A C atom (in CH3Ga; bonded to 3 H and Ga) of the adsorbed product of the step O-H* + O-GaMe2* → (O)2GaMe* + CH4 (earlier: GaMe3 binds at O-H and loses Me as CH4) on hydroxylated rutile SnO2(110), with 4.7 terminal OH and 4.7 bridging OH per nm² (coverage 0.78 per nm²) was studied in HSE06 ΔSCF on r2SCAN+rVV10 geometries (remark: its lab check passed, but had no case like this; the product may have lower forms), where its E_B(C 1s) (adsorbate-free surface E_vac = 0, calibrated to one experimental line) equals 289.11 eV.
A rhodium-for-hafnium substitution (RhHf) in HZO (HfZrO4) [Cmmm] was studied in HSE06, where its zero-phonon line (ZPL) for electron capture at q = 0 equals 3.65 eV, its relaxation energy for electron capture in charge state 0 equals 0.85 eV, its mean energy of the phonons coupled to electron capture by a center of charge 0 equals 80 meV, its Huang–Rhys factor S (lower bound, electron capture, q = 0) equals 10.5, its classical barrier for electron capture by multiphonon emission at a center of charge 0 equals 2.31 eV and its photoluminescence peak energy for radiative recombination of a conduction-band electron with the defect in charge state 0 equals 2.80 eV.
The reaction In-O-H* + InMe3 → In-O-InMe2* + CH4 (next cycle's ligand exchange; following O-H* + InMe3 → O-InMe2* + CH4 and then O-InMe2* + H2O → O-InMe(OH)* + CH4 and then O-InMe(OH)* + H2O → O-In(OH)2* + CH4; the grafted In is bonded to one O and one OH of the surface) on hydroxylated α-cristobalite SiO2(101) (single silanols, 4.9 OH/nm²) (A_cell = 1.63 nm²) was studied in HSE06-D3(BJ)//r2SCAN+rVV10 (remark: r2SCAN+rVV10 missed its lab check on barriers; the reference surface relaxed to a lower form; the starting fragment isn't quite the equation's), where its activation energy E_a measured from the adsorbed state equals 0.80 eV, its ΔE_TS (vs. separated reactants) equals -0.07 eV and its overall ΔE‡ including the desorption step (greatest rise from any state to any that follows it) equals 0.80 eV.
Within TASK, Nb on Hf's site near the interface of amorphous HfO2 on amorphous SiO2 (0.2 Å into the amorphous HfO2 from interface 2, at a site bonded to 7 O) (remark: one site in one model; the same calculation in HSE06 missed its lab check) is found to have a +1/0 CTL referenced to the VBM of amorphous HfO2 of 2.81 eV.
gaseous SeCl(NEt2) (name: chloro(diethylamido)selenium) was studied in CCSD(T)//ωB97X-D3(BJ) (remark: not checked against measurements), where its first vertical ionization energy equals 8.58 eV, its AEA (anion consists of loosely bound fragments) equals 1.75 eV and its VDE of the anionic complex of weakly interacting fragments equals 4.25 eV.
Within LAK ΔSCF on r2SCAN geometries, an O atom (neighbours Zn at 1.92 Å (which has 4 O), Zn at 1.95 Å (3 O), Zn at 2.04 Å (4 O), Zn at 2.08 Å (4 O); 3.32 Å from the defect) at an O vacancy (charge 0; the missing O was bonded to 1 In and 3 Zn; nearest metals Zn at 1.7 Å, In at 1.8 Å, Zn at 2.1 Å, Zn at 2.2 Å and Zn at 3.2 Å) in amorphous InZnO_x (In/Zn = 1/5) (remark: not checked against measurements; a learned potential made the glass; includes a lasting rearrangement of the glass) is found to have an O 1s XPS binding energy shift vs. the mean over O atoms in the defect-free film of 0.54 eV.
Within rev-vdW-DF2, an ordered monolayer of the carboxylic acid C13H26O2 (R-COOH → RCOO* + H*, R = dodecyl, H* on a surface anion) on bare MgO(100) (3.79 molecules per nm², 1 per cell) (remark: this kind of calculation missed its lab check; such changes were mostly too negative) is found to have a work function change upon coating (vacuum level shift, no band bending) of 0.84 eV.
Within r2SCAN+rVV10, a shorted capacitor of polar (Pca21) Hf0.5Zr0.5O2 (001) between Ti-ended TiN(111) electrodes (8 cation planes thick, ordered alloy, rock-salt TiN strained to fit the film, abrupt single-domain model, polarization counted from cubic fluorite, with W in place of all the outermost cations and 1 O added for each outermost cation at its top interface, polarized toward the top interface, planes counted from the interface that the polarization points away from) (remark: not checked against measurements) is found to have a local density of states at the Fermi energy in cation plane 1 of 0.16 per eV per cation, a local density of states at the Fermi energy in cation plane 2 of 0.0068 per eV per cation, a local density of states at the Fermi energy in cation plane 3 of 0.00067 per eV per cation, a local density of states at the Fermi energy in cation plane 4 of 6.8e-05 per eV per cation, a local density of states at the Fermi energy in cation plane 5 of 0.00020 per eV per cation and a local density of states at the Fermi energy in cation plane 6 of 0.0030 per eV per cation.
Within HSE06-D3(BJ)//r2SCAN+rVV10, the reaction Zn(tfac)2* → Zn vacancy + Zn(tfac)2(g) (tfac = trifluoroacetylacetonate) at a top Zn atom (originally bonded to 5 F) on ZnF2 (110) surface (1.65 nm² slab cell) (remark: not checked against measurements; a state may be metastable) is found to have an energy required for desorption of the etch product of 2.25 eV.
Within rev-vdW-DF2, the elementary step MoF5* + SiCl3* → MoF4* + SiCl3F* on Si-terminated Mo5Si3(110) (remark: this method missed its lab check; a much lower path may exist; further bonds break past the saddle) is found to have an E_TS − E_IS, with the reactants adsorbed separately as the initial state of 1.53 eV.
Within HSE06 on r2SCAN geometries, the undissociated screw dislocation in cubic indium(III) phosphide (InP) [F-43m] (Burgers vector 1/2⟨110⟩, line along ⟨110⟩, core structure: glide set, reconstructed with a double period, dipole array with cores 20 Å apart) (remark: this method missed its lab check) is found to have a topmost filled level measured from the top of the bulk valence band, at a bulk gap of 1.36 eV of 0.14 eV and a lowest unoccupied level relative to the bulk VBM (bulk band gap 1.36 eV) of 1.25 eV.
An O atom (bonded to 4 In; 3.87 Å from the defect) at interstitial H (charge -1; as H on metal; nearest metals In at 2.0 Å, In at 2.1 Å, In at 2.1 Å, In at 2.4 Å and In at 4.0 Å) in amorphous InGaO_x (In/Ga = 3/1) was studied in r²SCAN (remark: such values missed their lab check; a learned potential made the glass; usually not the lowest form at this charge), where its ¹⁷O quadrupolar coupling constant C_Q equals 1.54 MHz and its asymmetry parameter of the nuclear quadrupole interaction equals 0.30.
Within dielectric-dependent r2SCAN hybrid on r2SCAN geometries, the C vacancy at the perfect screw dislocation in SiC [F-43m] (Burgers vector 1/2⟨110⟩, line along ⟨110⟩, core structure: glide set, reconstructed with a double period, one defect per 12.3 Å of line) (remark: the same calculation in r2SCAN missed its lab check in Si; may include the metastable core's own relaxation) is found to have a defect–dislocation binding energy for q = +2, positive for attraction of 2.38 eV.
A phosphorus-for-silicon substitution (PSi) in β-silicon nitride (charge state -3, off-site P (interstitial–vacancy-like), free-carrier scattering neglected, directionally averaged) was studied in PBEsol (partly with r2SCAN force constants) + T-matrix and Boltzmann transport (remark: the same calculation in r2SCAN missed its lab check on dopants that give free carriers; the defect's scattering is probably a little low; may not be converged in the phonon mesh; this method makes the pure crystal's conductivity far too high; a defect's relative effect may be much too large), where its defect concentration for a 10% reduction in lattice thermal conductivity at 300 K equals 3.9e+18 per cm³ and its defect concentration for a 50% reduction in lattice thermal conductivity at 300 K equals 5.8e+19 per cm³.
Within r2SCAN+rVV10 + harmonic transition-state theory on rescaled rev-vdW-DF2 geometries and vibrations, outward hopping of atomic N at the Mo(100) facet (N coverage 1.3 nm⁻², lowest-energy subsurface site (depth ≤ 2.15 Å) → lowest-energy adsorption site) (remark: the same calculation in rev-vdW-DF2 missed its lab check; run without spin, though it may be magnetic) is found to have a log₁₀ k (T = 200 °C, k in s⁻¹) of -8.8, a log₁₀ k (T = 300 °C, k in s⁻¹) of -5.0 and a log₁₀ k (T = 400 °C, k in s⁻¹) of -2.3.
Within r²SCAN, an O atom (bonded to 4 Zn; 2.88 Å from the defect) at interstitial H (charge -1; as H on metal; nearest metals Zn at 1.7 Å, Zn at 1.7 Å, Ga at 2.9 Å, Zn at 3.2 Å and Zn at 3.2 Å) in amorphous GaZnO_x (Ga/Zn = 1/5) (remark: not checked against measurements; a learned potential made the glass; usually not the lowest form at this charge; without the cell's charged background, about 0.2 eV higher per unit of positive charge; with the core hole its sign may differ) is found to have an O 1s binding energy shift without final-state effects, relative to the O average in the defect-free film of -0.30 eV and an initial-state O 1s core-level binding energy shift relative to the same atom in the defect-free structure of -0.39 eV.
The ligand transfer F* + BCl3 → Cl* + BFCl2, which hands Cl to a top Li atom (originally bonded to 5 F) on LiF (100) surface (1.18 nm² slab cell) was studied in ωB97M-V//r2SCAN+rVV10 (remark: not checked against measurements), where its adsorption energy of the reactant in the initial state, negative when bound equals -0.82 eV, its reaction energy at infinite separation of both reactants and products equals -0.36 eV, its ΔE from separated reactants to adsorbed products, prior to desorption equals -0.66 eV and its desorption energy of the product molecule equals 0.30 eV.
Within HSE06, the hydrogen-cadmium pair (H_i–Cd_Ga) in 3C-gallium(III) phosphide (charge -1, spin 1/2, about C3v symmetry, nucleus: P with 1 H at 1.51 Å, 3 Ga at 2.35 to 2.36 Å and 1 Cd at 2.68 Å, 1.51 Å from the atom with the most spin) (remark: this charge is never the stable one; the isotropic part lacks core polarization) is found to have an isotropic ³¹P hyperfine coupling constant of -78.2 MHz and an anisotropic part of the ³¹P hyperfine tensor, (A∥ − a_iso)/2 of 10.8 MHz.
Σ5 (210)[001] STGB self-diffusion in fcc Ir was studied in RPBE (remark: the same calculation in r2SCAN missed its lab check), where its v_Ir migration energy, [001] direction equals 1.19 eV, its v_Ir migration energy, [1-20] direction equals 1.46 eV, its E_m^SIA along [001] for Ir equals 1.03 eV and its E_m^SIA along [1-20] for Ir equals 1.43 eV.
Within BEEF-vdW on rev-vdW-DF2 geometries, an ordered monolayer of the thiol C4H10S (R-SH → RS* + ½ H2, R = butyl) on bare β-Mo2N(001) (3.69 molecules per nm², 2 per cell) (remark: not checked against measurements; r2SCAN+rVV10's magnetism here may be an artefact) is found to have a WF of the uncoated surface of 4.06 eV.
Within r2SCAN ΔSCF on r2SCAN+rVV10 geometries, a C atom (bonded to 3 H and N; one of 4 alike) of intact adsorbed SiMe2(NMe2)2 on clean (111) surface of Cu2O (at a coverage of 0.81/nm²) (remark: its lab check passed, but had no case like this; another termination may be more stable; the surface is metastable, as it has a lower form) is found to have an E_B(C 1s) (adsorbate-free surface E_vac = 0, calibrated to one experimental line) of 290.88 eV.
Within rev-vdW-DF2, an ordered monolayer of the aminosilane C22H49NSi (O-H* + R-SiMe2(NMe2) → O-SiMe2R* + HNMe2, R = octadecyl) on hydroxylated wurtzite ZnO(0001), with 5.6 bridging OH per nm² (2.77 molecules per square nanometre, with 1 in the computational cell) (remark: this kind of calculation missed its lab check; the polar slab has an unscreened field; such tilts were far too large) is found to have a polar angle of the tail axis measured from the substrate normal of 59 degrees.
The band of the Hf-O stretch of O bonded to three Hf and Mo (mixed with the Hf-O stretch of O bonded to Hf and Mo; Mo-O stretch of O bonded to three Hf and Mo; one mode per cell) at the reacting site before the step O-H* + O-MoO2Cl* → (O)2MoO2* + HCl (earlier: MoO2Cl2 binds at O-H and loses Cl as HCl) on OH-covered monoclinic HfO2(-111) (2.3 terminal OH nm⁻², 2.3 bridging OH nm⁻²) (1.3 nm² per periodic cell) was studied in PBEsol (remark: not checked against measurements; other bonds also changed, which the equation doesn't show; less sure, as it couples to atoms that were held), where its integrated IR absorption intensity per cell, polarised along the surface normal equals 0.4 km/mol.
He bound to the Ir vacancy in tetragonal iridium dioxide (IrO2) [P42/mnm] was studied in PBEsol on rescaled r2SCAN geometries (remark: not checked against measurements), where its log10 of the vacancy concentration per host atom required to trap 50% of the He at 100 °C equals -14.1, its log10 of the vacancy concentration per host atom required to trap 50% of the He at 400 °C equals -7.8 and its log10 of the vacancy concentration per host atom required to trap 50% of the He at 800 °C equals -5.0.